Simulation summary

We ran r2SCAN+rVV10 on atomic Br adsorbed on hydroxylated anatase TiO2(001), with 4.7 terminal OH per nm² (coverage of 0.78 × 10¹⁴ cm⁻²) (remark: the real surface's reconstruction is left out) and found that its shortest Br(adsorbate)-O(surface) bond length is 2.50 Å and its shortest O-H···Br hydrogen bond length, from surface H to acceptor Br is 2.29 Å.